DFT results

Within HSE06-D3(BJ)//r²SCAN+rVV10, the reaction O-H* + MoO2Cl2 → O-MoO2Cl* + HCl at a full inhibitor layer of bis(dimethylamino)dimethylsilane (bound by SiMe2(NMe2)2 + H* → SiC4H12N* + C2H7N; 1.7 per nm²) on amorphous HfO2 with 6.7×10¹⁴ OH/cm² (cell footprint 1.19 nm²) (remark: not checked against measurements; a structure isn't fully relaxed; one patch of a glass that a learned potential made) is found to have a ΔE, separated reactants → adsorbed products of -0.97 eV.
Within optB88-vdW//r²SCAN+rVV10, the reaction [C3H7O]* + MoO2Cl2 → Cl* + [C3H7O]MoO2Cl at a full inhibitor layer of isopropanol (bound by iPrOH → C3H7O* + ½ H2; 5.0 per nm²), less one molecule per cell, on clean (100)-oriented TiN surface (cell footprint 1.78 nm²) (remark: not checked against measurements; in the adsorbed product the ligand only bridges to the surface) is found to have a ΔE, separated reactants → adsorbed products of -1.06 eV.